1. GaSBr in Pmmn, Se substituting for Br, 1 in 8: PBE+D3(BJ) lattice constant a 3.554 Å, lattice constant b 5.053 Å, lattice constant c 7.523 Å, mean distance from the doped site to its 2 nearest neighbours 2.496 Å, change in volume per atom -2.078 %